{"formula": "Zn2C", "sg": "P6_3/mmc", "xc": "PBEsol+D3(BJ)", "mean density of states in a window of roughly ±0.2 eV centred on E_F [states/eV per atom]": 0.350}
{"formula": "2H-VSe2", "sg": "P6_3/mmc", "xc": "r²SCAN+D3(BJ)", "density [g/cm^3]": 5.669, "mean nearest-neighbor separation [Å]": 2.488, "lattice parameter along the a axis [Å]": 3.327, "c [Å]": 12.76, "⟨d⟩ from the Se site to its 3 NNs [Å]": 2.488}
{"formula": "Al4CuNi5", "sg": "P4/mmm", "xc": "WC", "calculated E_g [eV]": 0.00}
{"formula": "WHf5", "sg": "P4/mmm", "xc": "optB86b-vdW", "mean density of states in a window of roughly ±0.2 eV centred on E_F [states/eV per atom]": 1.484}
{"formula": "Ta3Co4Rh", "sg": "Cmmm", "xc": "SevenNet-0 (machine-learned potential)", "Voigt–Reuss–Hill shear modulus [GPa]": 29.89, "E_VRH [GPa]": 85.50, "highest phonon frequency at q = 0 for the cell used in the calculation [cm^-1]": 187.0, "Poisson's ratio (Hill)": 0.430, "polycrystalline longitudinal elastic wave velocity v_l [km/s]": 4.267, "polycrystalline shear wave velocity [km/s]": 1.490}
{"formula": "W3SiGe5", "sg": "C2", "xc": "PBEsol", "volume per atom [Å³ per atom]": 14.7}
{"formula": "Ti2Si3C5", "sg": "P3m1", "xc": "r2SCAN", "remark": "doubtful", "c-axis lattice thermal conductivity at 300 K [W/(m K)]": 28.06}
{"formula": "CuSc2O4", "sg": "P4/ncc", "xc": "PBEsol+DMFT", "remark": "not the ground state", "largest lasting magnetic moment of any d shell in the paramagnetic regime [μB]": 0.762, "largest instantaneous d-shell magnetic moment [μB]": 0.912}